* a-Al₂O₃ with a surface OH coverage of 7.2 per nm², reaction O-H* + HfCp(OMe)3 → O-Hf(C5H5)(OMe)2* + MeOH (HfCp(OMe)3 = (cyclopentadienyl)trimethoxohafnium), lateral cell area 1.11 nm², under 10 Pa of gas: transition-state theory on rev-vdW-DF2//r2SCAN+rVV10 (remark: this method missed its lab check on sticking probabilities; a lower path may exist; one patch of a glass that a learned potential made; the slab has a lower form) log₁₀ of the net reaction rate per surface site (s⁻¹) at 150 °C, side reactions ignored 4.1, log₁₀ of the net reaction rate per surface site (s⁻¹) at 250 °C, side reactions ignored 4.1, log₁₀ of the net reaction rate per surface site (s⁻¹) at 350 °C, side reactions ignored 3.9, log₁₀ of the net reaction rate per surface site (s⁻¹) at 450 °C, side reactions ignored 3.0
* cleavage of the Al(OH)₂–H bond in gas-phase AlH(OH)₂: r2SCAN-D4//ωB97X-D3(BJ) (remark: not checked against measurements) BDE at 0 K 3.46 eV